Simulation summary

formula  symmetry  theory  formation energy [eV per atom]
GaAlTeO₆  #102  r2SCAN+rVV10  -2.1